tellurantimony (Sb2Te3), Ta dopant on a Sb site by r2SCAN+rVV10 -> nearest-neighbour distance d_NN of Ta (neighbour: Te), charge +2 2.81 Å, off-center displacement of Ta (charge state +2) 0.19 Å, nearest-neighbour distance d_NN of Ta (neighbour: Te), charge +1 2.80 Å, off-center displacement of Ta (charge state +1) 0.16 Å, nearest-neighbour distance d_NN of Ta (neighbour: Te), charge 0 2.81 Å, off-center displacement of Ta (charge state 0) 0.17 Å
monoclinic BiSbTe3 [P2/m, No. 10], Ta dopant on a Bi site, alloy with an ordered atomic arrangement by HSE06 -> nearest-neighbour distance d_NN of Ta (neighbour: Te), charge +2 2.77 Å, off-center displacement of Ta (charge state +2) 0.24 Å, nearest-neighbour distance d_NN of Ta (neighbour: Te), charge +1 2.79 Å, off-center displacement of Ta (charge state +1) 0.22 Å, nearest-neighbour distance d_NN of Ta (neighbour: Te), charge 0 2.81 Å, off-center displacement of Ta (charge state 0) 0.20 Å
Te-I, interstitial Ta atom by HSE06 -> nearest-neighbour distance d_NN of Ta (neighbour: Te), charge +3 2.63 Å, nearest-neighbour distance d_NN of Ta (neighbour: Te), charge +2 2.63 Å, nearest-neighbour distance d_NN of Ta (neighbour: Te), charge 0 2.64 Å, nearest-neighbour distance d_NN of Ta (neighbour: Te), charge -1 2.63 Å
zinc blende ZnTe, Ta dopant on a Zn site by r2SCAN+rVV10 -> nearest-neighbour distance d_NN of Ta (neighbour: Te), charge +2 2.68 Å, off-center displacement of Ta (charge state +2) 0.07 Å, nearest-neighbour distance d_NN of Ta (neighbour: Te), charge +1 2.73 Å, off-center displacement of Ta (charge state +1) 0.06 Å, nearest-neighbour distance d_NN of Ta (neighbour: Te), charge 0 2.73 Å, off-center displacement of Ta (charge state 0) 0.15 Å